First-principles data

crystal, case, functional, remark, result
standard-density a-SiO2 network prepared by the bond-switch technique, "one N2 molecule, at one cell's bottleneck, in a ring of 7 Si and 7 O atoms, centred 2.32 Å from the nearest atom of the undisturbed glass, closest contact N to O 2.53 Å", transition-state theory on r2SCAN+rVV10, "this method missed its lab check on average over such films; the glass is a bond-switching model; uncertain by an order of magnitude or more; this model of silica is too open, and so too permeable", "log₁₀ gas permeability in mol·m/(m²·s·Pa), that cell, dilute limit, 25 °C -33.0; log₁₀ gas permeability in mol·m/(m²·s·Pa), that cell, dilute limit, 200 °C -26.4; log₁₀ gas permeability in mol·m/(m²·s·Pa), that cell, dilute limit, 400 °C -23.0; log₁₀ gas permeability in mol·m/(m²·s·Pa), that cell, dilute limit, 900 °C -19.5"
amorphous organosilicate dielectric (SiCOH) with a CH2 bridge fraction of 0.25 (model composition Si32C16O48H32), "one NO molecule, at one cell's bottleneck, in a ring of 7 Si, 1 C and 6 O atoms, centred 2.06 Å from the nearest atom of the undisturbed glass, closest contact O to H 2.13 Å", transition-state theory on r2SCAN+rVV10, not checked against measurements; the glass is a bond-switching model; the search can miss sites where the gas takes an electron or reacts; uncertain by an order of magnitude or more; a real film may be far more permeable, "log₁₀ gas permeability in mol·m/(m²·s·Pa), that cell, dilute limit, 25 °C -29.0; log₁₀ gas permeability in mol·m/(m²·s·Pa), that cell, dilute limit, 200 °C -23.9; log₁₀ gas permeability in mol·m/(m²·s·Pa), that cell, dilute limit, 400 °C -21.2"
Si32P4O74 supercell representing PSG with Si/P = 8, "one HCl molecule, at one cell's bottleneck, in a ring of 9 Si, 1 P and 10 O atoms, centred 2.14 Å from the nearest atom of the undisturbed glass, closest contact H to O 2.06 Å", transition-state theory on r2SCAN+rVV10, "not checked against measurements; the glass is a bond-switching model; may hold only below about 10^5 Pa; for the intact gas, which may also react with the glass; a lower path may be missing; uncertain by an order of magnitude or more; a real film may be far more permeable", "log₁₀ gas permeability in mol·m/(m²·s·Pa), that cell, dilute limit, 25 °C -34.4"
porous OSG (SiCOH) network of composition Si27C18O45H54 with three Si atoms for every two methyl groups, "one triplet O2 molecule, at one cell's bottleneck, centred 2.66 Å from the nearest atom of the undisturbed glass, closest contact O to H 2.69 Å", transition-state theory on r2SCAN+rVV10, "not checked against measurements; the glass is a bond-switching model; the search can miss sites where the gas takes an electron or reacts; may be far too high, as there is hardly a barrier; the top is approximate, as no saddle converged; uncertain by an order of magnitude or more; a real film may be far more permeable", "log₁₀ gas permeability in mol·m/(m²·s·Pa), that cell, dilute limit, 25 °C -11.5; log₁₀ gas permeability in mol·m/(m²·s·Pa), that cell, dilute limit, 200 °C -11.9; log₁₀ gas permeability in mol·m/(m²·s·Pa), that cell, dilute limit, 400 °C -12.0"
amorphous SiO2 with one OH group per six Si atoms (Si36O75H6 model), "one Ne atom, at one cell's bottleneck, in a ring of 13 Si and 13 O atoms, centred 1.86 Å from the nearest atom of the undisturbed glass, closest contact Ne to H 2.26 Å", transition-state theory on r2SCAN+rVV10, "not checked against measurements; the glass is a bond-switching model; the top is approximate, as no saddle converged; uncertain by an order of magnitude or more; a real film may be far more permeable", "log₁₀ gas permeability in mol·m/(m²·s·Pa), that cell, dilute limit, 25 °C -19.0; log₁₀ gas permeability in mol·m/(m²·s·Pa), that cell, dilute limit, 200 °C -17.1; log₁₀ gas permeability in mol·m/(m²·s·Pa), that cell, dilute limit, 400 °C -16.1"
hydrogenated a-C containing 36 atom % H (C96H54 supercell), "one H2 molecule, at one cell's bottleneck, centred 1.87 Å from the nearest atom of the undisturbed glass, closest contact H to H 1.81 Å", transition-state theory on r2SCAN+rVV10, this method missed its lab check on average over such films; the glass is a bond-switching model; uncertain by an order of magnitude or more; a real film may be far more permeable, "log₁₀ gas permeability in mol·m/(m²·s·Pa), that cell, dilute limit, 25 °C -19.6; log₁₀ gas permeability in mol·m/(m²·s·Pa), that cell, dilute limit, 200 °C -16.9; log₁₀ gas permeability in mol·m/(m²·s·Pa), that cell, dilute limit, 400 °C -15.5"
amorphous Si4O5N2, one H2O molecule, transition-state theory on rev-vdW-DF2 on r2SCAN+rVV10 geometries, "not checked against measurements; a learned potential made the glass; for the intact gas, which may also react with the glass; uncertain by an order of magnitude or more; a real film may be far more permeable; in some cells a lower path may be missing, or the top is approximate, as no saddle converged", "log10 of the permeation coefficient in mol/(m·s·Pa) (low-pressure limit, 200 °C, median of 5 cells) -24.6; log10 of the permeation coefficient in mol/(m·s·Pa) (low-pressure limit, 400 °C, median of 5 cells) -21.8; log10 of the permeation coefficient in mol/(m·s·Pa) (low-pressure limit, 900 °C, median of 5 cells) -18.9"
Al2SiO5 in the amorphous state, one He atom, transition-state theory on r2SCAN on r2SCAN+rVV10 geometries, not checked against measurements; a learned potential made the glass; uncertain by an order of magnitude or more; a real film may be far more permeable, "log10 of the permeation coefficient in mol/(m·s·Pa) (low-pressure limit, 25 °C, median of 5 cells) -30.7; log10 of the permeation coefficient in mol/(m·s·Pa) (low-pressure limit, 200 °C, median of 5 cells) -24.3; log10 of the permeation coefficient in mol/(m·s·Pa) (low-pressure limit, 400 °C, median of 5 cells) -21.1; log10 of the permeation coefficient in mol/(m·s·Pa) (low-pressure limit, 900 °C, median of 5 cells) -17.8"
H-free a-SiO_xC_y with 9 at.% C (cell composition Si42C10O64), "one Xe atom, at one cell's bottleneck, in a ring of 7 Si and 7 O atoms, centred 2.31 Å from the nearest atom of the undisturbed glass, closest contact Xe to O 2.70 Å", transition-state theory on r2SCAN+rVV10, not checked against measurements; the glass is a bond-switching model; may hold only below about 10^3 Pa; uncertain by an order of magnitude or more; a real film may be far more permeable, "log₁₀ gas permeability in mol·m/(m²·s·Pa), that cell, dilute limit, 25 °C -59.8"
"hydrogenated amorphous silicon carbonitride (a-SiCN:H, 39 at.% H, Si36N22C28H54 cell)", "one He atom, at one cell's bottleneck, centred 1.88 Å from the nearest atom of the undisturbed glass, closest contact He to H 2.17 Å", transition-state theory on r2SCAN+rVV10, not checked against measurements; the glass is a bond-switching model; uncertain by an order of magnitude or more; a real film may be far more permeable, "log₁₀ gas permeability in mol·m/(m²·s·Pa), that cell, dilute limit, 25 °C -15.3; log₁₀ gas permeability in mol·m/(m²·s·Pa), that cell, dilute limit, 200 °C -14.4; log₁₀ gas permeability in mol·m/(m²·s·Pa), that cell, dilute limit, 400 °C -13.9"
HfSiO4 in the amorphous state, one H2O molecule, transition-state theory on r2SCAN on r2SCAN+rVV10 geometries, "not checked against measurements; a learned potential made the glass; for the intact gas, which may also react with the glass; uncertain by an order of magnitude or more; a real film may be far more permeable; in some cells a lower path may be missing, or the barrier is only a lower bound for its path, or the gas only turns or shifts at the saddle, or one of the path's saddles is unconfirmed, so the barrier may be too low", "log10 of the permeation coefficient in mol/(m·s·Pa) (low-pressure limit, 200 °C, median of 5 cells) -22.6; log10 of the permeation coefficient in mol/(m·s·Pa) (low-pressure limit, 400 °C, median of 5 cells) -20.6; log10 of the permeation coefficient in mol/(m·s·Pa) (low-pressure limit, 900 °C, median of 5 cells) -18.4"
fluorinated silicate glass (SiOF) containing 7 at.% F (Si36F8O68 cell), "one Cl2 molecule, at one cell's bottleneck, in a ring of 9 Si and 9 O atoms, centred 2.36 Å from the nearest atom of the undisturbed glass, closest contact Cl to O 2.72 Å", transition-state theory on r2SCAN+rVV10, not checked against measurements; the glass is a bond-switching model; may hold only below about 10^4 Pa; uncertain by an order of magnitude or more; a real film may be far more permeable, "log₁₀ gas permeability in mol·m/(m²·s·Pa), that cell, dilute limit, 25 °C -32.4"
Al3O3N in the amorphous state, one H2 molecule, transition-state theory on PBE0-D3(BJ) on r2SCAN+rVV10 geometries, "not checked against measurements; a learned potential made the glass; for the intact gas, which may also react with the glass; uncertain by an order of magnitude or more; a real film may be far more permeable", "log10 of the permeation coefficient in mol/(m·s·Pa) (low-pressure limit, 25 °C, median of 5 cells) -51.0; log10 of the permeation coefficient in mol/(m·s·Pa) (low-pressure limit, 200 °C, median of 5 cells) -37.2; log10 of the permeation coefficient in mol/(m·s·Pa) (low-pressure limit, 400 °C, median of 5 cells) -30.3"
amorphous SiOCN containing 11 atomic percent hydrogen (modeled as Si40O40N18C10H14), "one NH3 molecule, at one cell's bottleneck, in a ring of 10 Si, 3 N and 7 O atoms, centred 2.12 Å from the nearest atom of the undisturbed glass, closest contact H to H 1.96 Å", transition-state theory on r2SCAN+rVV10, not checked against measurements; the glass is a bond-switching model; uncertain by an order of magnitude or more; a real film may be far more permeable, "log₁₀ gas permeability in mol·m/(m²·s·Pa), that cell, dilute limit, 200 °C -13.5; log₁₀ gas permeability in mol·m/(m²·s·Pa), that cell, dilute limit, 400 °C -14.0"
organosilicate glass (SiCOH) with one methyl group to three Si (modelled as Si30C10O55H30), "one Cl2 molecule, at one cell's bottleneck, centred 1.52 Å from the nearest atom of the undisturbed glass, closest contact Cl to H 2.46 Å", transition-state theory on r2SCAN+rVV10, not checked against measurements; the glass is a bond-switching model; may hold only below about 10^4 Pa; a lower path may be missing; uncertain by an order of magnitude or more; a real film may be far more permeable, "log₁₀ gas permeability in mol·m/(m²·s·Pa), that cell, dilute limit, 25 °C -24.0"
amorphous SiBCN with 8% H (modelled as Si28B24N54C8H10), "one CH4 molecule, at one cell's bottleneck, in a ring of 4 Si, 3 B and 7 N atoms, centred 1.54 Å from the nearest atom of the undisturbed glass, closest contact H to B 1.56 Å", transition-state theory on r2SCAN+rVV10, "not checked against measurements; the glass is a bond-switching model; for the intact gas, which may also react with the glass; uncertain by an order of magnitude or more; a real film may be far more permeable", "log₁₀ gas permeability in mol·m/(m²·s·Pa), that cell, dilute limit, 200 °C -69.6; log₁₀ gas permeability in mol·m/(m²·s·Pa), that cell, dilute limit, 400 °C -53.7"
amorphous ZrO2, "one H2 molecule, at one cell's bottleneck, in a ring of 4 Zr and 4 O atoms, centred 1.66 Å from the nearest atom of the undisturbed glass, closest contact H to O 1.57 Å", transition-state theory on r2SCAN+rVV10, "not checked against measurements; a learned potential made the glass; for the intact gas, which may also react with the glass; uncertain by an order of magnitude or more; a real film may be far more permeable", "log₁₀ gas permeability in mol·m/(m²·s·Pa), that cell, dilute limit, 25 °C -50.9; log₁₀ gas permeability in mol·m/(m²·s·Pa), that cell, dilute limit, 200 °C -37.2; log₁₀ gas permeability in mol·m/(m²·s·Pa), that cell, dilute limit, 400 °C -30.2"
hydrogenated amorphous silicon carbide (SiC:H) with 42% H (modelled as Si40C44H60), one NH3 molecule, transition-state theory on r2SCAN+rVV10, not checked against measurements; the glass is a bond-switching model; uncertain by an order of magnitude or more; a real film may be far more permeable; in some cells a lower path may be missing, "log10 of the permeation coefficient in mol/(m·s·Pa) (low-pressure limit, 25 °C, median of 5 cells) -38.9; log10 of the permeation coefficient in mol/(m·s·Pa) (low-pressure limit, 200 °C, median of 5 cells) -30.5; log10 of the permeation coefficient in mol/(m·s·Pa) (low-pressure limit, 400 °C, median of 5 cells) -26.2"
Si2N2O in the amorphous state, one Ne atom, transition-state theory on PBE0-D3(BJ) on r2SCAN+rVV10 geometries, not checked against measurements; a learned potential made the glass; uncertain by an order of magnitude or more; a real film may be far more permeable, "log10 of the permeation coefficient in mol/(m·s·Pa) (low-pressure limit, 25 °C, median of 5 cells) -46.9; log10 of the permeation coefficient in mol/(m·s·Pa) (low-pressure limit, 200 °C, median of 5 cells) -34.8; log10 of the permeation coefficient in mol/(m·s·Pa) (low-pressure limit, 400 °C, median of 5 cells) -28.6; log10 of the permeation coefficient in mol/(m·s·Pa) (low-pressure limit, 900 °C, median of 5 cells) -22.4"
BPSG with an atomic ratio B:P:Si = 3:2:14 (modeled as Si28B6P4O75), "one H2O molecule, at one cell's bottleneck, in a ring of 6 Si, 3 B, 1 P and 10 O atoms, centred 1.98 Å from the nearest atom of the undisturbed glass, closest contact H to O 1.77 Å", transition-state theory on r2SCAN+rVV10, not checked against measurements; the glass is a bond-switching model; uncertain by an order of magnitude or more; a real film may be far more permeable, "log₁₀ gas permeability in mol·m/(m²·s·Pa), that cell, dilute limit, 200 °C -17.0; log₁₀ gas permeability in mol·m/(m²·s·Pa), that cell, dilute limit, 400 °C -16.4; log₁₀ gas permeability in mol·m/(m²·s·Pa), that cell, dilute limit, 900 °C -15.8"
amorphous sp²-BN, one He atom, transition-state theory on PBE0-D3(BJ) on r2SCAN+rVV10 geometries, not checked against measurements; the glass is a bond-switching model; uncertain by an order of magnitude or more; a real film may be far more permeable, "log10 of the permeation coefficient in mol/(m·s·Pa) (low-pressure limit, 25 °C, median of 5 cells) -31.3; log10 of the permeation coefficient in mol/(m·s·Pa) (low-pressure limit, 200 °C, median of 5 cells) -24.7; log10 of the permeation coefficient in mol/(m·s·Pa) (low-pressure limit, 400 °C, median of 5 cells) -21.3"
amorphous Al2O3, one H2O molecule, transition-state theory on r2SCAN on r2SCAN+rVV10 geometries, "not checked against measurements; a learned potential made the glass; may hold only below about 10^-6 Pa; for the intact gas, which may also react with the glass; may be too low, as a cell with no path isn't counted; uncertain by an order of magnitude or more; a real film may be far more permeable; in some cells the gas reacts beyond the saddle, or a lower path may be missing", "log10 of the permeability in mol/(m s Pa) (dilute gas, 25 °C, median from one cell) -56.0"
"hydrogenated amorphous silicon carbonitride (a-SiCN:H, 21 at.% H, Si46N32C26H28 cell)", one H2 molecule, transition-state theory on r2SCAN on r2SCAN+rVV10 geometries, "not checked against measurements; the glass is a bond-switching model; for the intact gas, which may also react with the glass; uncertain by an order of magnitude or more; a real film may be far more permeable", "log10 of the permeation coefficient in mol/(m·s·Pa) (low-pressure limit, 25 °C, median of 5 cells) -31.1; log10 of the permeation coefficient in mol/(m·s·Pa) (low-pressure limit, 200 °C, median of 5 cells) -24.5; log10 of the permeation coefficient in mol/(m·s·Pa) (low-pressure limit, 400 °C, median of 5 cells) -21.2"
amorphous HfO2, "one Ar atom, at one cell's bottleneck, in a ring of 5 Hf and 5 O atoms, centred 1.35 Å from the nearest atom of the undisturbed glass, closest contact Ar to O 2.39 Å", transition-state theory on r2SCAN+rVV10, not checked against measurements; a learned potential made the glass; bonds of the glass change; a lower path may be missing; uncertain by an order of magnitude or more; a real film may be far more permeable, "log₁₀ gas permeability in mol·m/(m²·s·Pa), that cell, dilute limit, 25 °C -130.9; log₁₀ gas permeability in mol·m/(m²·s·Pa), that cell, dilute limit, 200 °C -87.9; log₁₀ gas permeability in mol·m/(m²·s·Pa), that cell, dilute limit, 400 °C -66.1"